Simulation summary

Formula & Symmetry & Case & Method & Result \\
\hline
sodium manganese oxide NaMn$_{3}$O$_{6}$ & C2/m & - & PBEsol & net spin moment 0.80 μB per atom \\
Sc3N2 & P-3m1 & neutral N vacancy, 35-atom cell & HSE06 & density of states N(E) averaged over approximately E$_{F}$ ± 0.4 eV 0.367 states/eV per atom \\